Computed values

CaC2O5 in Cc was studied in DFT (r2SCAN), where its formation energy from the elements equals -2.0 eV atom⁻¹.

Within DFT (r2SCAN), Cs2Zn3GeSb4 in C222 is found to have a formation energy from the elements of -0.3 eV atom⁻¹.

InSnTe in P4/nmm was studied in r2SCAN+rVV10, where its formation energy from the elements equals -0.1 eV atom⁻¹.

MoAlSi in Fdd2 was studied in DFT (r2SCAN), where its formation energy from the elements equals -0.4 eV atom⁻¹.

BaZr(BO3)2 in R-3 was studied in hybrid DFT (HSE06), where its formation energy from the elements equals -3.1 eV atom⁻¹.

BaSrPI in R3m was studied in DFT (r2SCAN), where its formation energy from the elements equals -1.7 eV atom⁻¹.

Ti6Ga2Al in P63/mmc was studied in DFT (r2SCAN), where its formation energy from the elements equals -0.4 eV atom⁻¹.

Within DFT (r2SCAN), YbNi2Sn in Fm-3m is found to have a formation energy from the elements of -0.3 eV atom⁻¹.

Sr2La2CoW2O12 in R-3m was studied in r2SCAN+U, where its formation energy from the elements equals -2.9 eV atom⁻¹.

GaSbTe in Pmc21 was studied in rev-vdW-DF2, where its formation energy from the elements equals -0.2 eV atom⁻¹.

PaUTc2 in Fm-3m was studied in DFT (r2SCAN), where its formation energy from the elements equals -0.1 eV atom⁻¹.

Within DFT (r2SCAN), CsTlSn2Te6 in P1 is found to have a formation energy from the elements of -0.4 eV atom⁻¹.

Within DFT (r2SCAN), Yb4Mg3Ga in Im-3m is found to have a formation energy from the elements of -0.2 eV atom⁻¹.

CoNiPd2 in I4/mmm was studied in DFT (r2SCAN), where its formation energy from the elements equals 0.1 eV atom⁻¹.

CaGaSnH in P3m1 was studied in DFT-PBE, where its formation energy from the elements equals -0.4 eV atom⁻¹.

Within HSE06+D3, Na2AuO2 in Ibam is found to have a formation energy from the elements of -0.8 eV atom⁻¹.